First-principles data

When NaAmP2S6 (space group #2) is calculated with r2SCAN, the absolute value of the spin moment μS at the Am site (SOC included) is 5.68 Bohr magnetons and the net spin moment μS from a spin-orbit calculation is 5.84 μB per formula unit.

When Li2HgZnF8 (space group C2/m) is calculated with r2SCAN, the absolute value of the spin moment μS at the Hg site (SOC included) is 0.20 Bohr magnetons, the absolute value of the spin moment μS at the Zn site (SOC included) is 0.21 Bohr magnetons and the net spin moment μS from a spin-orbit calculation is 1.23 μB per formula unit.

We ran r2SCAN on Mg3CrTa3N8 (space group #166) and found that its absolute value of the spin moment μS at the Cr site (SOC included) is 2.31 Bohr magnetons.

When Tl2YNpCl8 (space group #10) is calculated with r2SCAN+U, the absolute value of the spin moment μS at the Np site (SOC included) is 3.55 Bohr magnetons and the net spin moment μS from a spin-orbit calculation is 3.88 μB per formula unit.

When Sc3Zr3FeBi2 (space group #189) is calculated with r2SCAN, the absolute value of the spin moment μS at the Sc site (SOC included) is 0.17 Bohr magnetons, the absolute value of the spin moment μS at the Fe site (SOC included) is 2.47 Bohr magnetons and the net spin moment μS from a spin-orbit calculation is 1.19 μB per formula unit.

When KBaNpO4 (space group I4mm) is calculated with r2SCAN+U, the absolute value of the spin moment μS at the Np site (SOC included) is 1.63 Bohr magnetons.

When MnPd3Pt12 (space group #123) is calculated with r2SCAN, the absolute value of the spin moment μS at the Mn site (SOC included) is 4.07 Bohr magnetons, the absolute value of the spin moment μS at the Pd site (SOC included) is 0.02 Bohr magnetons and the net spin moment μS from a spin-orbit calculation is 0.01 μB per formula unit.

We ran r2SCAN on Sr2HfRuO6 (space group Fm-3m) and found that its absolute value of the spin moment μS at the Ru site (SOC included) is 1.12 Bohr magnetons and its net spin moment μS from a spin-orbit calculation is 1.99 μB per formula unit.

We ran r2SCAN on Hf6FeSb2 (space group #189) and found that its absolute value of the spin moment μS at the Fe site (SOC included) is 1.59 Bohr magnetons.

When WFeIr2 (space group #139) is calculated with r2SCAN, the absolute value of the spin moment μS at the W site (SOC included) is 0.19 Bohr magnetons, the absolute value of the spin moment μS at the Fe site (SOC included) is 2.87 Bohr magnetons and the net spin moment μS from a spin-orbit calculation is 2.71 μB per formula unit.

We ran r2SCAN+U on Sr2MnSn2O8 (space group C2/m) and found that its absolute value of the spin moment μS at the Mn site (SOC included) is 2.68 Bohr magnetons.

When Hf3FeRu4 (space group P4/mmm) is calculated with r2SCAN, the absolute value of the spin moment μS at the Fe site (SOC included) is 3.46 Bohr magnetons and the net spin moment μS from a spin-orbit calculation is 4.55 μB per formula unit.

When Zr2MnIr (space group #123) is calculated with r2SCAN, the absolute value of the spin moment μS at the Zr site (SOC included) is 0.42 Bohr magnetons and the absolute value of the spin moment μS at the Mn site (SOC included) is 3.46 Bohr magnetons.

When NiPt3 (space group #25) is calculated with r2SCAN, the absolute value of the spin moment μS at the Ni site (SOC included) is 1.09 Bohr magnetons and the net spin moment μS from a spin-orbit calculation is 1.65 μB per formula unit.

When FeIrTe4 (space group #14) is calculated with r2SCAN, the absolute value of the spin moment μS at the Fe site (SOC included) is 2.83 Bohr magnetons and the net spin moment μS from a spin-orbit calculation is 2.84 μB per formula unit.

When Ta3Mo(PO4)6 (space group #146) is calculated with r2SCAN+U, the absolute value of the spin moment μS at the Mo site (SOC included) is 1.76 Bohr magnetons and the net spin moment μS from a spin-orbit calculation is 3.00 μB per formula unit.